PBEsol predicts that ordered Zr₀.₅Ti₀.₅NiGe [#160] has an ω_max(Γ) of the simulation cell of 292.2 cm-1.
r²SCAN+D4 gives BaCdOSe [#186] (under biaxial strain of +1.5% in the (0001) plane, other dimensions fixed) a static dielectric constant ε_0 of 12.
r2SCAN predicts that RbCoSe2 [I-4m2] has a V/N of 25 Å3/atom.
r²SCAN+D3(BJ) gives WMoS4 [Amm2] a formation enthalpy of -1.0 eV atom⁻¹.
r2SCAN gives Hf2SnVO8 [Cmm2] a mass per unit volume of 7.710 g cm⁻³, an average distance from each atom to its closest neighbor of 1.995 Å, a lattice parameter a of 6.682 Å, a cell parameter along the b axis of 6.689 Å, a c of 6.308 Å and an average nearest-neighbor distance at the 6-coordinate V site of 1.957 Å.
PBEsol gives SiGeN₂O [#1] ((001)-plane biaxial strain: +1.5%) an E_strained − E_unstrained of 3.893 meV per atom and a mean biaxial stress (tension positive) of 3.489 GPa.
BLYP gives LiGaSTe [#9] an effective mass of electrons of 0.29 mₑ.
r2SCAN predicts that V₃SnC₂ [#194] has an electron-phonon resistivity at 300 K of 41 μΩ·cm.